According to r2SCAN+rVV10, a short-circuited TiN(111)/Hf0.5Zr0.5O2(001)/TiN(111) capacitor with a polar Pca2_1 film and Ti-terminated electrodes (8 cation planes thick, ordered alloy, rock-salt TiN strained to fit the film, abrupt single-domain model, polarization counted from cubic fluorite, with Nb in place of the metal of the electrode's first plane at its top interface, polarized away from the top interface, at the interface that the polarization points away from) (remark: not checked against measurements; the film became distorted at an interface) has an interlayer spacing between the last cation layer of the film and the first electrode layer of 2.83 Å, a first-layer buckling of the electrode of 0.17 Å, an areal Bader charge density of the nearer half of the electrode of 5.25 e/nm², a Bader atomic charge averaged over the film's outermost O atoms of -1.33 e and a height of the film's outermost O atom relative to its last cation plane of 1.60 Å.

According to DD-PBE0 on HSE06 geometries, the Be(Al)–Ge(Al) center in wurtzite AlN (space group P63mc) (charge -1, spin 1/2, about Cs symmetry, nucleus: Al with 4 N at 1.89 to 1.91 Å, 2.94 Å from the atom with the most spin, mean of 2 alike, the lower in isotropic coupling's size of 2 such) (remark: this charge is never the stable one; the isotropic part lacks core polarization) has an a_iso(²⁷Al) of -8.32 MHz and a b(²⁷Al) = (A∥ − A_iso)/2 of 0.32 MHz.

According to r2SCAN on HSE06 geometries, the Ga(Zr)–Si(Zr) center in monoclinic O2Zr (space group P21/c) (charge 0, spin 1/2, about C1 symmetry, nucleus: Zr with 7 O at 2.06 to 2.22 Å, 2.22 Å from the atom with the most spin) (remark: a lower, rearranged state exists) has a quadrupole interaction constant eQV_zz/h for zirconium-91 of -46.9 MHz and a Voronoi atomic spin population ρ of -0.011 electrons.

According to LAK on r2SCAN geometries, an O atom (bonded to 1 In and 2 Ga; 3.31 Å from the defect) at interstitial H (charge -1; as a hydroxyl; nearest metals Ga at 2.5 Å, In at 2.6 Å, In at 2.6 Å, Ga at 2.6 Å and In at 3.1 Å) in amorphous In-Ga-Zn oxide (In:Ga:Zn = 3:1:1) (remark: such values missed their lab check; a learned potential made the glass; metals trap two of the electrons, and in HSE06 such forms are almost never as stable as charge +1) has a ¹⁷O quadrupolar coupling constant C_Q of 4.83 MHz.

At the r2SCAN+rVV10 level, a vacuum-separated HfO2 (001) slab containing 6 cation layers and constructed from the monoclinic structure (space group P21/c) (2×1 cell, bare, 2 Sc on Hf sites and 1 O vacancy per 53 Å² cell, dopants in the outermost cation layer) (remark: not checked against measurements) shows a site-averaged scandium effective coordination number of 4.1, a mean Sc–ligand bond length of 1.999 Å, a mean net atomic charge of Sc from Bader analysis of 2.04 e, a smallest scandium–scandium spacing of 3.79 Å, a d_min(Sc–V_O) of 2.39 Å and a mean change of the bond vectors well away from the dopants of 0.01 Å.

At the PBEsol on rescaled r2SCAN geometries level, a free-standing 1.12 nm thick (110) film of W (space group Im-3m) (5 atomic layers, with 7 O atoms/nm² adsorbed in an ordered layer on the top face, 300 K, current along [001]) (remark: not checked against measurements) shows a ballistic conductance per unit width at E − EF = -0.2 eV of 11.7 G₀/nm, a ballistic conductance per unit width at E − EF = -0.1 eV of 11.3 G₀/nm, a ballistic conductance per unit width at E − EF = +0.1 eV of 12.4 G₀/nm and a ballistic conductance per unit width at E − EF = +0.2 eV of 11.9 G₀/nm.

According to r2SCAN+rVV10, the tetragonal P42/nmc phase of Hf0.5Zr0.5O2 with Al (6.25% of cation sites) and Ti (3.12% of cation sites), charge-balanced by vacancies on 1.56% of the O sublattice (no applied stress, one SQS realization with cell contents Zr15Hf14Al2TiO63) (remark: not checked against measurements; the tetragonal cell is distorted, and is tetragonal only on average) has an average high-frequency dielectric constant ε∞ of 4.82.

According to G0W0@ωB97X-D3(BJ)//ωB97X-D3(BJ), gaseous IrH(CO)2 (name: dicarbonylhydridoiridium) (remark: not checked against measurements) has a binding energy of occupied level 1, counted from the highest, with levels of like energy grouped of 8.3 eV, a binding energy of occupied level 2, counted from the highest, with levels of like energy grouped of 8.8 eV, a binding energy of occupied level 3, counted from the highest, with levels of like energy grouped of 9.2 eV, a binding energy of occupied level 4, counted from the highest, with levels of like energy grouped of 10.1 eV, a binding energy of occupied level 5, counted from the highest, with levels of like energy grouped of 13.1 eV and a binding energy of occupied level 6, counted from the highest, with levels of like energy grouped of 14.9 eV.

At the RPBE level, the V(S)–H(i) center in 2H-MoS2 (space group P63/mmc) (2H polytype, at the measured lattice, charge +1, C3v symmetry, local vibrational mode: the 2nd highest of 2, 2-fold degenerate) shows a harmonic wavenumber of 781 cm^-1.

According to HSE06-D3(BJ)//r2SCAN+rVV10, the etch step (*O)3Si(OSi(CH3)3) + HF(g) + HF(g) → (*O)3SiF + HF(g) + Si(CH3)3(OH)(g) (HF replacing OSi(CH3)3, with a second HF as the proton's relay) on amorphous SiO2 bearing 2.1 trimethylsiloxy groups and 2.1 OH groups per nm² (surface Si with pre-reaction bonds to O of 1.59, 1.61, 1.65 and 1.65 Å, of which the 1.59 Å one breaks, lateral cell area 1.45 nm²) (remark: r2SCAN+rVV10 missed its lab check on barriers; one patch of a glass that a learned potential made; one site of one small amorphous model) has a barrier height ΔE‡ above the adsorbed pre-reaction complex of 1.03 eV, an ETS (relative to separated reactants) of 0.15 eV and an overall activation barrier including desorption (largest uphill energy difference from any state to a later one) of 1.13 eV.

According to DD-r2SCAN, the Mn(Ga)–Sn(Ga) center in wurtzite GaN (space group P63mc) (total magnetic moment 3 μB for q = +2 and 4 μB for q = +1) (remark: the pair isn't bound at some charges) has a ΔQ (+2/+1) of 1.43 amu^½ Å and a peak atomic displacement for the +2/+1 charge-state pair of 0.14 Å.

According to HSE06, the oxygen-vacancy–hydrogen complex near the interface of o-Hf0.5Zr0.5O2(100) grown on a-SiO2 (5.7 Å from interface 1 on the amorphous SiO2 side) (remark: one site in one model; not checked against measurements) has a binding energy (positive if bound) relative to interstitial H 2.8 Å into the amorphous SiO2 (Fermi level at the CBM of orthorhombic Hf0.5Zr0.5O2) of -0.83 eV.

According to rev-vdW-DF2, an ordered monolayer of the thiol C11H22S (R-SH → RS* + H*, R = undec-10-enyl, H* on a surface anion) on clean wurtzite ZnO(10-10) (grafting density 4.47 molecules/nm², 3 per simulation cell) (remark: this kind of calculation missed its lab check; such changes were mostly too negative) has a surface-dipole contribution to the work function change on coating (vacuum-level step, no band bending) of -0.43 eV.

At the HSE06 level, a Si dangling bond (backed by two Si and one O) near the interface of HfO2/SiO2 on Si(001) (0.6 Å into the Si from interface 1, the upper (001) face of Si against SiO2, total charge 0, reaction: Si• + HF → Si-F + H) (remark: one path at one site in one model; not checked against measurements) shows a reaction energy referenced to isolated reactants, with the products fully separated of -0.02 eV.

At the optB88-vdW//rev-vdW-DF2 level, the reaction MoI4(g) + 4 SiH3N(CH3)2(g) → MoSi2(s) + 4 CH3NCH2(g) + 2 SiI2(g) + 8 H2(g) (remark: this method missed its lab check, putting depositions too far uphill) shows an electronic energy change of the reaction, ΔE of 5.53 eV, a Gibbs reaction energy at 200 °C, all gases at 1 bar each of -0.83 eV, a Gibbs reaction energy at 300 °C, all gases at 1 bar each of -1.94 eV and a Gibbs reaction energy at 400 °C, all gases at 1 bar each of -3.06 eV.

At the r²SCAN level, Sn diffusion via vacancies in hexagonal NV (space group P-6m2) (substituting for V, as a complex with a vacant V site) (remark: a structure wasn't relaxed in its final electronic state) shows a QTAIM charge of Sn in the ground-state configuration of 1.76 e, a magnetic moment of Sn in the lowest-energy state of 0 μ_B, a defect-induced volume change upon relaxation, lowest-energy state of 6.2 Å3 and a d_min(Sn-N) in the lowest-energy configuration of 2.10 Å.